Computed values

## ALD surface step NH₃* + O* → NH₂* + OH* on Ru(0001) with 7.9 nm⁻² of preadsorbed O, 1.02 nm² cell
harmonic transition-state theory on RPBE//rev-vdW-DF2 results
remark: a lower minimum lies just before the saddle; no saddle was found on the path
log₁₀(k1/s⁻¹), forward step, per site with θ = 1 for each adsorbed reactant, T = 200 °C: 2.6
log₁₀(k1/s⁻¹), forward step, per site with θ = 1 for each adsorbed reactant, T = 300 °C: 4.8
log₁₀(k1/s⁻¹), forward step, per site with θ = 1 for each adsorbed reactant, T = 400 °C: 6.3

## hafnium zirconate (Cmmm), Zn dopant on a Zr site (Zn_Zr), in the growth that favours it most, with chemical potentials relative to the elements of -2.18 eV for Zn and -9.04 eV for Zr
r2SCAN with HSE06 band edges results
remark: the host itself is unstable; the chemical potentials are unsure; not checked against measurements
formation energy in the +3 charge state with the Fermi level at the valence band maximum: 1.64 eV
formation energy in the +2 charge state with the Fermi level at the valence band maximum: 2.35 eV
formation energy in the +1 charge state with the Fermi level at the valence band maximum: 3.31 eV
formation energy in the 0 charge state with the Fermi level at the valence band maximum: 4.25 eV
formation energy in the -2 charge state with the Fermi level at the valence band maximum: 5.54 eV
formation energy (EF = Eg/2): 0.24 eV

## isolated neutral Cr–Fe atom pair, lowest electronic state found, classical scattering by the repulsive part of the potential, by centre-of-mass energy
scalar-relativistic r2SCAN results
remark: not checked against measurements
momentum-transfer cross section at 100 eV: 2.83 Å²
momentum-transfer cross section at 300 eV: 1.79 Å²
momentum-transfer cross section at 1000 eV: 0.995 Å²
momentum-transfer cross section at 3000 eV: 0.520 Å²

## gas-phase electron-impact dissociative ionization Ti(NH₂) + e⁻ → NH₂⁺ + Ti + 2e⁻
ωB97M-V//ωB97X-D3(BJ) results
remark: not checked against measurements; a ground state's spin is unsure
minimum energy thermochemically required for the reaction at 0 K: 14.38 eV

## Zr5Pb3Te (P63/mcm), r2SCAN structure
r2SCAN + Boltzmann transport with a constant mean free path results
remark: this method missed its lab check; the bands' parts of the mean Hall coefficient nearly cancel, so unequal scattering could change even its sign
apparent carrier concentration from the magnitude of the mean Hall coefficient at 295 K: 1.19 ×10²² cm⁻³
Hall mobility per nanometre of carrier mean free path (T = 295 K): 1.20 cm²/(V s)

## a-TiO₂, reaction Ti-O + NH3 → Ti-NH2 + H-O of one molecule with one Ti-O bond, at one 1.79 Å bond picked for a low product, with the attacked Ti bonded to 5 O, and the leaving O to 2 Ti at an angle of 138° to the bond
transition-state theory on r2SCAN+rVV10 results
remark: not checked against measurements; a learned potential made the glass; other bonds change too; the search is unsure in glasses with a metal; the attacked bond doesn't fully break; no tunnelling or back reaction
log10 of the rate constant in s⁻¹ from the pre-reaction complex at 400 °C: 1.5
reaction rate per bond at 400 °C in equilibrium with a gas reservoir at 1 bar (log10 of the value in s⁻¹): -1.8
log10 of the rate constant in s⁻¹ from the pre-reaction complex at 900 °C: 6.4
reaction rate per bond at 900 °C in equilibrium with a gas reservoir at 1 bar (log10 of the value in s⁻¹): 1.3

## zinc monoxide (P6₃mc), substitutional Al on the Zn site at the (112̄0) prismatic stacking fault, with a shift of 1/2[1-101], charge +1
r²SCAN results
QTAIM charge of Al in the site adjacent to the fault plane: 2.56 e
shortest interatomic distance from Al at the site adjacent to the fault plane (closest site): 1.781 angstrom
Bader charge on Al in the bulk-like region far from the fault: 2.56 e
shortest interatomic distance to Al at a site far from the fault: 1.791 angstrom

## amorphous InGaZnO4 (cooled at 270 K/ps), O atom (bonded to 1 In, 1 Ga and 1 Zn at 1.81 to 2.10 Å), defect-free, quenched sample 4
r²SCAN results
remark: such values missed their lab check; a learned potential made the glass
¹⁷O NMR quadrupolar coupling parameter C_Q: 3.29 MHz
η (EFG): 0.39

## a 5-atom Ir cluster on Pt(111), unreacted with the surface
RPBE results
remark: the same calculation in r2SCAN+rVV10 missed its lab check
energy of the heaped or upright form less the flat-lying form: 0.14 eV

## cubic boron monoarsenide (F4̄3m), Ge dopant on a B site (Ge_B), charge +1
r²SCAN results
Ge–As interatomic distance (4 closest As neighbours): 2.32 angstrom
Ge–As stretching force constant for the 4 nearest As neighbors: 12.2 eV/Å²

## amorphous indium-gallium oxide (1:5 In:Ga), Ga atom (bonded to 5 O; 3.23 Å from the defect) at an O vacancy holding two H (charge +2; as one H on metal and a hydroxyl; the missing O was bonded to 1 In and 3 Ga; nearest metals Ga at 1.9 Å, Ga at 2.2 Å, Ga at 2.3 Å, In at 2.5 Å and Ga at 3.6 Å)
LAK on r2SCAN geometries results
remark: such values missed their lab check; a learned potential made the glass
NQCC C_Q for Ga-71: -7.8 MHz

## tetragonal (P42/nmc) ZrO2 with Mn on 3.12% of the cation sites and compensating vacancies on 1.56% of the O sites, stress-free, one quasi-random Zr31MnO63 cell
HSE06 on r2SCAN+rVV10 geometries results
remark: not checked against measurements
theoretical bandgap (counting any defect levels): 4.20 eV

## the (123) twin boundary in C54 TiSi2, with a the shortest axis and c the longest
PBEsol results
remark: not checked against measurements; a lower structure may exist
separation work: 2.97 J m⁻²

## adsorbed MoF₄ on Mo(110)
detailed balance with unit sticking on r2SCAN+rVV10//rev-vdW-DF2 results
remark: the same calculation in rev-vdW-DF2 missed its lab check on binding energies
log10 of the thermal desorption rate constant k_des in s⁻¹ at 200 °C: -27.8
log10 of the thermal desorption rate constant k_des in s⁻¹ at 300 °C: -19.6
log10 of the thermal desorption rate constant k_des in s⁻¹ at 400 °C: -13.9

## bare TiN(100), F atom (bonded to W, and to Ti of the surface; one of 4 alike) of intact adsorbed WF6, coverage 0.86 per nm²
r2SCAN on r2SCAN+rVV10 geometries results
F Bader charge (ground state): -0.69 e
Bader charge on F in the core-hole state, including the charge of the hole: -0.03 e
core-hole-induced increase in the adsorbate's Bader electron count (overestimates CT): 0.63
spread of the F 1s initial-state shifts across like atoms (highest minus lowest): 0.09 eV

## diamond cubic elemental silicon (Fd3̄m), Ir substitutional (Ir_Si), charge +1, no free-carrier scattering, 1e20 defects/cm³
PBEsol (partly with r2SCAN force constants) + T-matrix and Boltzmann transport results
remark: the same calculation in r2SCAN missed its lab check on dopants that give free carriers; from a small supercell, whose images affect the defect strongly
κL (300 K, boundary MFP 20 nm): 11.5 W/(m K)
κL (300 K, boundary MFP 100 nm): 20.6 W/(m K)
κL (300 K, boundary MFP 1000 nm): 29.1 W/(m K)

## V2N (P-31m)
optB86b-vdW on r2SCAN geometries results
ΔEf: -1.10 eV per atom
experimental value: formation enthalpy = -264.5 kJ/mol (298 K)

## amorphous gallium-zinc oxide (1:5 Ga:Zn), Zn atom (bonded to 4 O; 2.67 Å from the defect) at interstitial H (charge +1; as a hydroxyl; nearest metals Zn at 2.3 Å, Zn at 2.4 Å, Zn at 2.5 Å, Zn at 2.7 Å and Zn at 2.7 Å)
HSE06 on r2SCAN geometries results
remark: such values missed their lab check; a learned potential made the glass; includes a lasting rearrangement of the glass; the sign means little, as η is near 1
⁶⁷Zn quadrupole coupling C_Q (eQV_zz/h): -17.6 MHz

## gas-phase DEA reaction TiF₃Cl + e⁻ → TiF₃⁻ + Cl
B2GP-PLYP-D3(BJ)//ωB97X-D3(BJ) results
remark: not checked against measurements
minimum energy thermochemically required for the reaction at 0 K: 3.14 eV

## cation-codoped polar orthorhombic Hf₀.₅Zr₀.₅O₂ containing Y (6.25% of cation sites) and Ta (6.25% of cation sites), (001) film at -2% biaxial strain, one quasi-random Hf14Zr14Y2Ta2O64 cell
PBEsol results
remark: not checked against measurements
lattice constant a: 5.142 angstrom
b lattice parameter: 4.943 angstrom
c lattice parameter: 5.138 angstrom

## amorphous oxide with a metal composition of In:Ga:Zn = 5:1:6, O atom (bonded to 4 In; 3.86 Å from the defect) at interstitial H (charge -1; as a hydroxyl; nearest metals Zn at 2.4 Å, Zn at 2.5 Å, In at 2.7 Å, Zn at 2.9 Å and Zn at 3.3 Å)
HSE06 on r2SCAN geometries results
remark: such values missed their lab check; a learned potential made the glass; it may ionize in a larger cell; metals trap two of the electrons, and in HSE06 such forms are almost never as stable as charge +1
¹⁷O NMR quadrupolar coupling parameter C_Q: 3.16 MHz

## rutile-based superlattice of TiO₂ and ZrO₂ layered parallel to the (110) plane, 1 and 3 cation planes in turn, stress-free, space group Pm
r2SCAN+rVV10 results
remark: not checked against measurements
relative contribution of O orbitals to the VB edge: 0.99
fractional contribution of titanium to the conduction band edge: 0.86
fractional contribution of oxygen to the conduction band edge: 0.09
fractional contribution of zirconium to the conduction band edge: 0.05

## 10:1:1 amorphous In-Ga-Zn oxide (In:Ga:Zn atomic ratio)
HSE06 results
remark: a learned potential made the glass
In contribution to the VBM: 5 %
Ga contribution to the VBM: 0 %
Zn contribution to the VBM: 7 %
O contribution to the VBM: 88 %

## polar orthorhombic (Pca21) HfO2 with In on 6.25% of the cation sites and compensating vacancies on 1.56% of the O sites, (001) film at +2% biaxial strain, one quasi-random Hf30In2O63 cell, single domain, axis 1 the long one and 3 along the polarization as counted from fluorite
PBEsol results
remark: not checked against measurements
elastic constant C11: 259 GPa
elastic constant C22: 356 GPa
elastic constant C33: 351 GPa
elastic constant C23: 111 GPa
elastic constant C13: 80 GPa
elastic constant C12: 85 GPa